DFT results

## pristine NiAl(110), ordered monolayer of the amine C10H6F17N (R-NH2 → RNH2*, R = 1H,1H,2H,2H-perfluorodecyl)
rev-vdW-DF2 results
remark: this kind of calculation missed its lab check
molecular areal density of lowest energy per molecule (candidates 2.47, 2.89 and 3.46): 2.47 molecules/nm²

## bare Ag(111), ordered monolayer of the phosphonic acid C12H24F3O3P (R-PO(OH)2 → RPO3H* + ½ H2, R = 12,12,12-trifluorododecyl)
r2SCAN+rVV10 on rev-vdW-DF2 geometries results
remark: this kind of calculation missed its lab check
molecular areal density of lowest energy per molecule (candidates 3.47, 3.97 and 4.63): 3.97 molecules/nm²